Calculated properties

GGA-PBE run on SnInCu [No. 107] (remark: doubtful: it includes the strain energy of another functional's geometry) finished: formation energy from the elements = 0.10 eV per atom
PBE+D3(BJ) run on Zn2PCl [P3m1], +3% biaxial strain in the (0001) plane, other dimensions held finished: calculated bandgap = 0.00 eV
LDA run on ordered Ge0.9Si0.1 [No. 160] finished: a = 3.965 angstrom, c = 48.52 angstrom, density ρ = 5.140 g/cm3, average distance from each atom to its closest neighbor = 2.420 angstrom, minimum first-shell distance around Ge = 2.387 angstrom, distance from germanium to the furthest atom in its first coordination sphere = 2.443 angstrom
HSE run on Sn2Ge2P2IBr, 2D slab, -1.5% biaxial strain in its plane finished: calculated minimum direct band gap = 1.472 eV
revTPSS run on PbCaCl4 [No. 129] finished: me* = 0.66 m₀
PET-OMat-S (machine-learned potential) run on bcc elemental antimony finished: bulk modulus = 62 GPa [measured: Sb (R-3m): bulk modulus 38.3 GPa (298 K)]
r2SCAN+rVV10 run on Al4TeSe2S [No. 156] finished: calculated minimum direct band gap = 1.899 eV
rSCAN run on HgSnSeTe [No. 25], +3% uniaxial strain along [010] finished: V/N = 29.5 Å³ per atom
r2SCAN+D3(BJ) run on ordered MoS1.75Se0.25 [No. 8] finished: a = 25.45 angstrom, lattice constant b = 3.185 angstrom, c = 5.514 angstrom, density ρ = 5.229 g/cm3, average distance from each atom to its closest neighbor = 2.409 angstrom, conventional-cell β = 102.5 deg
rigid-ion Morse (force field) run on ordered Mg0.5Zn0.5O [No. 166] finished: ΔE relative to P4/mmm = -2.31 meV atom⁻¹
GGA-PBE run on ordered Hf0.5Zr0.5N [No. 187], on the lattice of HfNbN2 finished: average DOS within approximately ±0.2 eV of the Fermi level = 0.298 states/eV per atom, average vF = 5.035 10⁵ m/s
GGA-PBEsol run on Pb3Mg2S4Se [No. 44], +1.5% shear strain between [001] and [100] finished: energy difference ΔE with respect to the unstrained lattice = 0.667 meV atom⁻¹, tangential stress = 0.596 GPa
PBE0@PBE run on SnHfO4 [No. 65] finished: calculated minimum direct band gap = 5.110 eV
Stillinger-Weber (force field) run on Zn3Cd3STe5 [No. 8], -1% biaxial strain in the (001) plane finished: V/N = 29.0 Å³ per atom
GGA-PBEsol run on rock-salt yttrium(III) nitride finished: formation energy from the elements = -1.89 eV per atom [measured: formation enthalpy -71.5 kcal/mol (fcc, 298 K)]
PBE+D3(BJ) run on bismuth disulfide [No. 194] finished: V/N = 23.7 Å³ per atom